Calculated properties

| Crystal | Space group | Method | Energy of formation [eV/atom] | observed |
|---|---|---|---|---|
| palladium sulfite | C2/m, No. 12 | r2SCAN+rVV10 | -0.85 | - |
| In2GeS | I-42d, No. 122 | r2SCAN+rVV10 | -0.33 | - |
| Ba2TiSi2O8 | P4bm | r2SCAN | -3.29 | - |
| AgPS | Pnma, No. 62 | r2SCAN+rVV10 | -0.15 | - |
| Be15MgSe8S8 | Fmm2, No. 42 | r2SCANh | -1.10 | - |
| Sc3Si5 | P-62m, No. 189 | PBEsol | -0.72 | Sc3Si5 (AlB2 type, P6/mmm): formation enthalpy = -569 kJ/mol (298 K) |
| Hg3Cd8SnS12 | P1 | HSEsol | -0.56 | - |
| ZnRh5Sc2B2 | P4/mbm, No. 127 | r2SCAN | -0.89 | - |
| HoPdGa2 | Cmcm | r2SCAN | -0.86 | - |
| AlCdSbTe | R3m, No. 160 | HSE06 | -0.42 | - |
| Ni2Fe5 | I4/mmm, No. 139 | r2SCAN | -0.03 | - |
| VIr7N16 | P1, No. 1 | r2SCANh | 0.23 | - |
| Pd5Se2 | C2/c, No. 15 | r2SCAN+rVV10 | -0.21 | - |
| SnInNaSe4 | I-4, No. 82 | r2SCAN+rVV10 | -0.72 | - |
| ordered Cd0.75Zn0.25S | P-43m, No. 215 | r2SCAN+rVV10 | -0.82 | - |
| ordered Sb2Se2.625S0.375 | P-1, No. 2 | r2SCAN+rVV10 | -0.29 | - |
| Al4SnO7 | Pmn21 | r2SCAN | -2.88 | - |
| Pt3Rb2S4 | Fmmm, No. 69 | HSE06 | -0.88 | - |
| Mg2SrBa3Si4O14 | Cm, No. 8 | r2SCAN+rVV10 | -3.27 | - |
| Al3TaTi4 | P4/mmm, No. 123 | r2SCAN | -0.34 | - |
| In2Ga3As3S3 | Pmm2 | r2SCAN+rVV10 | -0.56 | - |
| NiCaGe | P21/c, No. 14 | revTPSS | -0.54 | - |
| ordered Hg0.25Zn0.75S | P-43m, No. 215 | r2SCAN+rVV10 | -0.76 | - |
| InLuO3 | P63cm, No. 185 | r2SCAN+rVV10 | -2.88 | - |